At the HSE06 ΔSCF on r²SCAN+rVV10 geometries level, a surface Ga atom (bonded to 3 As, and to Cl of the adsorbate; 0.2 Å below the adsorbate-free surface's top heavy atom) beside reacted SiCl4 (split into Cl3Si (on As) and Cl (on Ga)) on bare (110) face of GaAs (surface concentration Γ = 0.74 nm⁻²) (remark: its lab check passed, but had no case like this; its calibration, in a metal, may not carry over; other products may be lower) shows a core-level Ga 2p3/2 binding energy (from the vacuum level of the adsorbate-free surface, calibrated to one measured line) of 1122.02 eV.
At the HSE06 ΔSCF on r²SCAN+rVV10 geometries level, a surface Ga atom (bonded to 3 O, and to N of the adsorbate; 1.0 Å below the adsorbate-free surface's top heavy atom) beside reacted Ta(NMe2)5 (split into C8H24N4Ta (on Ga and O) and C2H6N (on Ga)) on pristine am-InGaZnO4 surface (surface concentration Γ = 0.86 nm⁻²) (remark: its lab check passed, but had no case like this; one small patch, and a learned potential made the glass; its calibration, in a metal, may not carry over; other products may be lower) shows a core-level Ga 2p3/2 binding energy (from the vacuum level of the adsorbate-free surface, calibrated to one measured line) of 1123.50 eV.
According to RPBE ΔSCF on r²SCAN+rVV10 geometries, a Ga atom (in C4H10Ga; bonded to 2 C, and to 2 Ni and Al of the surface) of reacted GaEt3 (split into C4H10Ga (on Al and Ni) and C2H5 (on Al and Ni)) on bare (110) face of NiAl (surface concentration Γ = 1.08 nm⁻²) (remark: its lab check passed, but had no case like this; its calibration, in a metal, may not carry over; other products may be lower) has a core-level Ga 2p3/2 binding energy (from the Fermi level, calibrated to one measured line) of 1116.06 eV.
According to RPBE ΔSCF on r²SCAN+rVV10 geometries, a Ga atom (in CH3Ga; bonded to C, and to 4 W of the surface) of reacted GaMe3 (split into CH3Ga (on W) and 2 × CH3 (on W)) on bare W(110) surface (surface concentration Γ = 0.88 nm⁻²) (remark: its lab check passed, but had no case like this; its calibration, in a metal, may not carry over; other products may be lower) has a core-level Ga 2p3/2 binding energy (from the Fermi level, calibrated to one measured line) of 1115.81 eV.
At the r²SCAN ΔSCF on r²SCAN+rVV10 geometries level, a surface Ga atom (bonded to 4 N, and to Mo of the adsorbate; 1.2 Å below the adsorbate-free surface's top heavy atom) beside the adsorbed product of the step MoO2Cl2 → MoO2Cl* + Cl* on bare (10-10) face of GaN (surface concentration Γ = 1.01 nm⁻²) (remark: its lab check passed, but had no case like this; its calibration, in a metal, may not carry over; the product may have lower forms) shows a core-level Ga 2p3/2 binding energy (from the vacuum level of the adsorbate-free surface, calibrated to one measured line) of 1122.11 eV.
At the r²SCAN ΔSCF on r²SCAN+rVV10 geometries level, a Ga atom (bonded to 3 C, and to 3 Ru of the surface) of intact adsorbed GaEt3 on bare Ru(0001) (coverage 0.99 per nm²) (remark: its lab check passed, but had no case like this; its calibration, in a metal, may not carry over; at best metastable, as a reacted form is lower) shows a core-level Ga 2p3/2 binding energy (from the Fermi level, calibrated to one measured line) of 1115.99 eV.
According to PBEsol ΔSCF on r²SCAN+rVV10 geometries, a Ga atom (bonded to 3 C, and to O of the surface) of intact adsorbed GaMe3 on α-quartz SiO2(0001) with 9.7 geminal silanols per nm² (coverage 0.70 per nm²) (remark: its lab check passed, but had no case like this; its calibration, in a metal, may not carry over) has a core-level Ga 2p3/2 binding energy (from the vacuum level of the adsorbate-free surface, calibrated to one measured line) of 1121.87 eV.
According to RPBE ΔSCF on r²SCAN+rVV10 geometries, a Ga atom (bonded to 3 C, and to N of the surface) of intact adsorbed GaEt3 on bare (100) face of TiN (surface concentration Γ = 0.86 nm⁻²) (remark: its lab check passed, but had no case like this; its calibration, in a metal, may not carry over; the hole is probably overscreened in this small cell) has a core-level Ga 2p3/2 binding energy (from the Fermi level, calibrated to one measured line) of 1117.20 eV.
According to RPBE ΔSCF on r²SCAN+rVV10 geometries, a Ga atom (bonded to 3 I) of gaseous gallium triiodide (GaI3) (isolated molecule) (remark: its lab check passed, but lacked some of these elements; its calibration, in a metal, may not carry over) has a core-level Ga 2p3/2 binding energy (from the vacuum level, calibrated to one measured line) of 1124.86 eV.
According to PBEsol ΔSCF on r²SCAN+rVV10 geometries, a Ga atom (bonded to 3 C, and to O of the surface) of intact adsorbed GaMe3 on bare MgO(100) (coverage 0.71 per nm²) (remark: its lab check passed, but had no case like this; its calibration, in a metal, may not carry over) has a core-level Ga 2p3/2 binding energy (from the vacuum level of the adsorbate-free surface, calibrated to one measured line) of 1120.84 eV.
According to PBEsol ΔSCF on r²SCAN+rVV10 geometries, a Ga atom (in C2H6Ga; bonded to 2 C, and to Ge of the surface) of reacted GaMe3 (split into C2H6Ga (on Ge) and CH3 (on Ge)) on bare (100)-oriented germanium surface with asymmetric dimers in a primitive (2×2) pattern (surface concentration Γ = 0.78 nm⁻²) (remark: its lab check passed, but had no case like this; its calibration, in a metal, may not carry over; other products may be lower) has a core-level Ga 2p3/2 binding energy (from the vacuum level of the adsorbate-free surface, calibrated to one measured line) of 1121.61 eV.
At the PBEsol ΔSCF on r²SCAN+rVV10 geometries level, a Ga atom (bonded to 3 N) of gaseous tris(dimethylamido)gallium (Ga(NMe2)3) (free molecule) (remark: its lab check passed, but lacked some of these elements; its calibration, in a metal, may not carry over) shows a core-level Ga 2p3/2 binding energy (from the vacuum level, calibrated to one measured line) of 1122.48 eV.
At the PBEsol ΔSCF on r²SCAN+rVV10 geometries level, a Ga atom (in C4H10Ga; bonded to 2 C, and to Si of the surface) of reacted GaEt3 (split into C4H10Ga (on Si) and C2H5 (on Si)) on bare Si(100), with buckled dimers (p(2×2)) (coverage 0.85 per nm²) (remark: its lab check passed, but had no case like this; its calibration, in a metal, may not carry over; other products may be lower) shows a core-level Ga 2p3/2 binding energy (from the vacuum level of the adsorbate-free surface, calibrated to one measured line) of 1121.70 eV.
According to r²SCAN ΔSCF on r²SCAN+rVV10 geometries, a Ga atom (bonded to 3 Cl, and to N of the surface) of intact adsorbed GaCl3 on β-Si3N4(0001) with 6.0 NH2 and 6.0 NH per nm² (coverage 0.67 per nm²) (remark: its lab check passed, but had no case like this; its calibration, in a metal, may not carry over) has a core-level Ga 2p3/2 binding energy (from the vacuum level of the adsorbate-free surface, calibrated to one measured line) of 1122.46 eV.
At the r²SCAN ΔSCF on r²SCAN+rVV10 geometries level, a surface Ga atom (bonded to 3 Sb; 0.8 Å below the surface's top heavy atom; one of 6 alike) of bare (110) face of GaSb (remark: its calibration, in a metal, may not carry over; less sure, as electrons probably drifted into a level that the hole pulls down) shows a core-level Ga 2p3/2 binding energy (from the vacuum level, calibrated to one measured line) of 1121.76 eV.
According to PBEsol ΔSCF on r²SCAN+rVV10 geometries, a surface Ga atom (bonded to 5 O, and to N of the adsorbate; 1.7 Å below the adsorbate-free surface's top heavy atom) beside the adsorbed product of the step O-H* + Hf(NMe2)4 → O-Hf(NMe2)3* + HNMe2 on (010)-oriented β-Ga2O3 with a hydroxylated surface (terminal OH: 5.8 × 10¹⁴ cm⁻², bridging OH: 5.8 × 10¹⁴ cm⁻²) (surface concentration Γ = 0.73 nm⁻²) (remark: its lab check passed, but had no case like this; its calibration, in a metal, may not carry over; the product may have lower forms) has a core-level Ga 2p3/2 binding energy (from the vacuum level of the adsorbate-free surface, calibrated to one measured line) of 1121.81 eV.
According to HSE06 ΔSCF on r²SCAN+rVV10 geometries, a Ga atom (in C2H6Ga; bonded to 2 C, and to 2 O of the surface) of reacted GaMe3 (split into C2H6Ga (on O) and CH3 (on Zn)) on hydroxylated wurtzite ZnO(0001) (5.6 bridging OH/nm²) (surface concentration Γ = 0.92 nm⁻²) (remark: its lab check passed, but had no case like this; the slab has an unscreened polarization field; the slab's own field lowers the top's lines by roughly 0.2 eV against the substrate's; its calibration, in a metal, may not carry over; other products may be lower) has a core-level Ga 2p3/2 binding energy (from the vacuum level of the adsorbate-free surface, calibrated to one measured line) of 1120.40 eV.
According to r²SCAN ΔSCF on r²SCAN+rVV10 geometries, a Ga atom (in C2H6Ga; bonded to 2 C, and to Ge of the surface) of reacted GaMe3 (split into C2H6Ga (on Ge) and CH3 (on Si)) on H/Si0.5Ge0.5(100)-(2×1) with two H per dimer, one on each atom (surface concentration Γ = 0.82 nm⁻²) (remark: its lab check passed, but had no case like this; one random arrangement of the alloy; its calibration, in a metal, may not carry over; other products may be lower) has a core-level Ga 2p3/2 binding energy (from the vacuum level of the adsorbate-free surface, calibrated to one measured line) of 1122.03 eV.
According to HSE06 ΔSCF on r²SCAN+rVV10 geometries, a Ga atom (bonded to 3 Cl, and to O of the surface) of intact adsorbed GaCl3 on amorphous Al2O3 with 7.2 OH groups/nm² (surface concentration Γ = 0.90 nm⁻²) (remark: its lab check passed, but had no case like this; one small patch, and a learned potential made the glass; the surface is metastable, as it has a lower form; its calibration, in a metal, may not carry over; a bond of the surface opens) has a core-level Ga 2p3/2 binding energy (from the vacuum level of the adsorbate-free surface, calibrated to one measured line) of 1123.67 eV.